First-principles data

Calculations on Cu2InAlSe4 [Ama2] with PBEsol yield a mean atomic volume of 22.7 Å³/atom.